{"formula": "amorphous SiO2 with 4.1 OH per nm²", "case": "reaction O-H* + O-Y(OH)2* → (O)2Y(OH)* + H2O (condensation; following O-H* + YCp3 → O-Y(C5H5)2* + CpH and then O-Y(C5H5)2* + H2O → O-Y(C5H5)(OH)* + CpH and then O-Y(C5H5)(OH)* + H2O → O-Y(OH)2* + CpH; the grafted Y is bonded to two O and one OH of the surface), 1.45 nm² cell", "xc": "transition-state theory on RPBE//r²SCAN+rVV10", "remark": "not checked against measurements; a surface group had already gained or lost an atom, unlike in the equation; may be largely strain; one patch of a glass that a learned potential made; the products lie above the transition state; the starting fragment isn't quite the equation's; this method's largest rise lies between other states", "log10 k_forward in s⁻¹ out of the initial state at 100 °C": 10.2, "log10 k_forward in s⁻¹ out of the initial state at 200 °C": 10.6, "log10 k_forward in s⁻¹ out of the initial state at 300 °C": 10.8, "log10 k_forward in s⁻¹ out of the initial state at 400 °C": 10.9}
{"formula": "Ge(111) with a full layer of H, one on each top Ge atom", "case": "etch step I(g) → I (on its neighbour Ge), with the surface's Ge-Ge (the named bond) parted, which frees GeI3 (the first reaction of I• near the Ge-Ge back bond of (*Ge)GeI3), lateral cell area of 1.25 nm²", "xc": "transition-state theory on r²SCAN+rVV10", "remark": "this method missed its lab check on barriers; a barrierless path may exist; a lower path may exist; another bond may react more easily; semilocal DFT tends to lower or remove radicals' barriers", "log10 of the rate constant (s⁻¹) from the adsorbed state at 25 °C": 0.0, "log10 of the rate constant (s⁻¹) from the adsorbed state at 250 °C": 5.4, "log10 of the rate constant (s⁻¹) from the adsorbed state at 600 °C": 8.3}